Task: estimate the HSE06 result for the MgCd$_2$S$_3$(010) surface (Immm) (10.7 Å thick layer).
Answer: conduction band minimum below the vacuum level 3.86 eV

Task: estimate the r²SCAN result for the CaRuCuSi$_2$(100) surface (I$\bar{4}$m2) (8.0 Å thick layer).
Answer: calculated bandgap energy 0.00 eV

Q: What does optB88-vdW give for Ti$_4$Ta$_4$C$_7$N (Fdd2) (dopants far apart)?
A: The mean density of states in a window of roughly ±0.4 eV centred on E$_F$ is 0.307 states/eV per atom.

Task: estimate the LDA result for K2MgCoH6 (P-3m1).
Answer: mean density of states in a window of roughly ±0.2 eV centred on E$_F$ 0.296 states/eV per atom